{"compound": "zircon-type ZrSiO4", "system": "complex of yttrium incorporated on the zirconium sublattice and an oxygen monovacancy, charge 0, spin 1/2, about Cs symmetry, nucleus: Y with 7 O at 2.17 to 2.37 Å, part of the defect, 3.7 Å from the atom with the most spin", "method": "DD-PBE0 on HSE06 geometries", "remark": "this charge is never the stable one; the isotropic part lacks core polarization", "isotropic hyperfine constant a of yttrium-89 [MHz]": -9.64, "A_dip(⁸⁹Y) (A∥ = A_iso + 2A_dip) [MHz]": -2.20}
{"compound": "C-type yttrium sesquioxide", "system": "chlorine incorporated on the oxygen sublattice, charge -1, spin 1, about C1 symmetry, nucleus: Y with 6 O at 2.27 to 2.33 Å, 3.62 Å from the atom with the most spin", "method": "HSE06", "remark": "hardly checked against measurements for such a metal; the orbital term is left out, and may be large; the isotropic part lacks core polarization", "isotropic hyperfine constant a of yttrium-89 [MHz]": -11.8, "A_dip(⁸⁹Y) (A∥ = A_iso + 2A_dip) [MHz]": -0.73}
{"compound": "monoclinic ZrO2", "space_group": "P21/c", "system": "Ta on Zr's site next to Y on Zr's site, charge +1, spin 1/2, about C1 symmetry, nucleus: Y with 7 O at 2.18 to 2.36 Å, part of the defect, 2.36 Å from the atom with the most spin", "method": "r2SCAN on HSE06 geometries", "remark": "the isotropic part lacks core polarization", "isotropic hyperfine constant a of yttrium-89 [MHz]": 3.39, "A_dip(⁸⁹Y) (A∥ = A_iso + 2A_dip) [MHz]": 0.13}
{"compound": "HfO2", "space_group": "Pca21", "system": "Y on Hf's site next to Zr on Hf's site, charge +1, spin 1, about C1 symmetry, nucleus: Y with 7 O at 2.14 to 2.42 Å, part of the defect, 4.63 Å from the atom with the most spin", "method": "HSE06", "remark": "the electron may be partly the host's own; the isotropic part lacks core polarization", "isotropic hyperfine constant a of yttrium-89 [MHz]": -1.05, "A_dip(⁸⁹Y) (A∥ = A_iso + 2A_dip) [MHz]": -0.64}
{"compound": "A-lanthanum sesquioxide", "system": "yttrium incorporated on the lanthanum sublattice, charge +1, spin 1/2, about C1 symmetry, nucleus: Y with 7 O at 2.19 to 2.92 Å, part of the defect, 2.92 Å from the atom with the most spin", "method": "HSE06", "remark": "the isotropic part lacks core polarization", "isotropic hyperfine constant a of yttrium-89 [MHz]": 5.55, "A_dip(⁸⁹Y) (A∥ = A_iso + 2A_dip) [MHz]": -0.32}
{"compound": "α-aluminum(III) oxide", "system": "complex of yttrium incorporated on the aluminum sublattice and zirconium incorporated on the aluminum sublattice, charge -1, spin 1, about C1 symmetry, nucleus: Y with 6 O at 2.10 to 2.30 Å, part of the defect, 2.7 Å from the atom with the most spin", "method": "HSE06", "remark": "hardly checked against measurements for such a metal; the orbital term is left out, and may be large; the isotropic part lacks core polarization", "isotropic hyperfine constant a of yttrium-89 [MHz]": -10.2, "A_dip(⁸⁹Y) (A∥ = A_iso + 2A_dip) [MHz]": -2.96}